First-principles data

Ir2Co (C2/m); optPBE-vdW; magnetic moment per atom 0.57 μB/atom
Pt4Ni3Ga (I4/mmm); HSE12s; magnetic moment per atom 0.63 μB/atom
Fe8Co2Si (C2/m), (1 0 0)-oriented surface, thickness t = 6.9 Å; r²SCAN; magnetic moment per atom 2.26 μB/atom
Mg4Ce2PtCu (Amm2); PBEsol+SOC; magnetic moment per atom 0.18 μB/atom